First-principles data

- Hf₀.₅Zr₀.₅O₂:Sn (Pca2₁, Sn on 6.25% of cation sites), (111) film at -2% biaxial strain, one quasi-random Hf15Zr15Sn2O64 cell, uniform polarization reversal with the polar and spacer layers swapping roles: r2SCAN+rVV10 volume per cation at the transition state 33.36 Å3, theoretical bandgap energy (at the transition state) 4.47 eV
- reaction Al(CH3)(Cp)* → Al(CH3)* + (Cp)* on Al/Cu-terminated η2-CuAl(001) (axes b < c < a): rev-vdW-DF2 (remark: this method puts whole depositions too far uphill) reaction energy with each species adsorbed separately -0.33 eV
- cubic Rh (space group Fm3̄m), (111) cleavage through a layer of interstitial H, 31.98 H per nm² or 2 per primitive cell of the plane, neutral cell, cut between atomic planes 2.19 Å apart: RPBE on rescaled r2SCAN geometries (remark: not checked against measurements; the guests' form in the crystal is probably only metastable) change in work of separation per H solute atom vs. the undoped crystal, without surface relaxation -0.31 eV, critical stress σc for rigid cleavage, estimated at the r²SCAN peak-stress opening 20.2 GPa, estimated change in peak cohesive stress (σ_max − σ_max,pure)/σ_max,pure at the r2SCAN peak-traction opening -31.8 %
- amorphous GeS2, one HCl molecule, at one cell's bottleneck, centred 2.34 Å from the nearest atom of the undisturbed glass, closest contact H to S 2.69 Å: PBE0-D3(BJ) on r2SCAN+rVV10 geometries (remark: not checked against measurements; a learned potential made the glass; for the intact gas, which may also react with the glass; the top is approximate, as no saddle converged) bottleneck energy of the easiest permeation path through the glass, relative to the permeant in vacuum 0.26 eV, bottleneck energy of the easiest diffusion path through the glass, relative to the most stable site 0.73 eV